Crystal & Symmetry & Method & Remark & net spin moment [μ_B/atom] \\
\hline
Sr2Ga7Ge & P-4m2 & DFT-r2SCAN & - & 0.00 \\
Gd$_{3}$Ga$_{5}$O$_{12}$ (gadolinium gallium garnet) & Ia$\bar{3}$d & DFT-r2SCAN & the magnetic order is undecided & 0.00 \\
SrNb$_{6}$O$_{16}$ & Amm2 & DFT-r2SCAN & - & 0.00 \\
Na2MgSi3O8 & P21 & DFT-HSE06 & - & 0.00 \\
Nb3S4 & P63/m & DFT-r2SCAN & - & 0.00 \\
NaBa3O & P63/mmc & DFT-r2SCAN & - & 0.00 \\
Bi$_{4}$SnTe$_{7}$ & P$\bar{3}$m1 & optB86b-vdW & - & 0.00 \\
Co$_{3}$Ga & P6$_{3}$/mmc & DFT-r2SCAN & - & 1.25 \\
NaSn$_{3}$Se$_{4}$ & I4/mmm & r2SCAN+rVV10 & - & 0.00 \\
TiNiGa & P$\bar{6}$2m & DFT-r2SCAN & the magnetic order is undecided & 0.05 \\
Fe$_{5}$CoGe$_{6}$ & P2/m & DFT-r2SCAN & - & 0.00 \\
SrAlSiN$_{3}$ & P2$_{1}$ & DFT-r2SCAN & - & 0.00 \\